r2SCAN+U gives SrMg2VF8 (Cmmm) a calculated E_gap of 2.79 eV.
hybrid DFT (HSE06) gives K2WCl2F4 (C2/m) a calculated E_gap of 2.49 eV.
DFT (r2SCAN) gives Y5RuSi2 (Pbam) a calculated E_gap of 0.00 eV.
hybrid DFT (HSE06) predicts that Ba3NdRu2O9 (P63/mmc) (remark: 4f levels left out) has a calculated E_gap of 1.46 eV.
hybrid DFT (HSE06) gives C21H23NO5S (P1) a calculated E_gap of 4.06 eV.
hybrid DFT (HSE06) gives CoPd2Ag (R-3m) a calculated E_gap of 0.00 eV.
DFT (r2SCAN) predicts that TaV2PtN (P4/mmm) has a calculated E_gap of 0.00 eV.
hybrid DFT (HSE06) predicts that FeCo2Pt6 (C2/m) has a calculated E_gap of 0.00 eV.